At the DFT-PBE level, the (0001) surface of InCu3O2 (R-3m) (6.5 Å film) shows a valence band maximum below the vacuum level of 4.66 eV.
At the r2SCAN+rVV10 level, YSc2Al3N6 (#8) shows a ΔE_f of -1.62 eV per atom.
According to DFT-PBEsol, a Si atom occupying a P lattice site (SiP) (next to 3 Al and 1 Ga) in Ga2AlP3 (#186) (1 in 18) has a calculated maximum bandgap in the neighbourhood of the Fermi energy of 1.008 eV and a calculated electronic gap between occupied and empty levels of 0.000 eV.
At the DFT-PBEsol level, the (010) surface of ordered Hf0.5Zr0.5O2 (#11) (7.1 Å film) shows a surface formation energy of 1.14 J m⁻².
According to PET-OMat-S+D3(BJ) (machine-learned potential), CsRbScTlCl6 (#216) has an average volume per atom of 33.3 Å³ per atom.
According to DFT-r2SCAN, the (11-20) surface of ordered In0.5Ga0.5As (#156) (4.1 Å film) has an electron affinity of 3.64 eV.
Measurements on undoped GeS (orthorhombic, Pnma) find a band gap of 1.8 eV. At the rev-vdW-DF2 level, a N atom occupying a S lattice site (NS) in orthorhombic GeS (#62) (1 in 16) shows a calculated maximum bandgap in the neighbourhood of the Fermi energy of 1.026 eV and a calculated electronic gap between occupied and empty levels of 0.000 eV.
According to PW91, the (001) surface of W4GaS8 (#216) (4.9 Å film) has a density of states N(E) averaged over approximately E_F ± 0.2 eV of 0.406 states/eV per atom.
At the AM05 level, FeTeSe (#31) (remark: doubtful: it includes the strain energy of another functional's geometry) shows a ΔE_f of -0.27 eV per atom.
Experiment gives bulk CdS (cubic, F-43m) a band gap of 2.41 eV. At the HSE06@PBE level, the (110) surface of cubic CdS (#216) (6.2 Å film) shows a calculated electronic band gap of 2.67 eV.
According to DFT-r2SCAN, the (11-20) surface of Al3P2As (#156) (9.8 Å film) has a valence band maximum below the vacuum level of 5.83 eV.
According to AM05, the neutral N self-interstitial (N_i) in beta-GaN (32-atom cell, Ga-rich) (remark: doubtful: it includes the strain energy of another functional's geometry) has a formation energy E_f of 6.06 eV.
At the DFT (LDA) level, the (100) surface of Y2Sc3N5 (#12) (19.0 Å film) (remark: doubtful: it includes the strain energy of another functional's geometry) shows a surface formation energy of 3.10 J m⁻².
At the DFT-PBEsol level, the (100) surface of ordered CoGe0.4Si0.6 (#12) (12.0 Å film) shows a WF of 4.73 eV.
According to DFT-PBE, a 2D sheet of PdTa2S3Te2Se has a ΔE_f of -0.64 eV per atom.
At the WC level, Ag3Pd (#221) shows a density of states N(E) averaged over approximately E_F ± 0.4 eV of 0.294 states/eV per atom.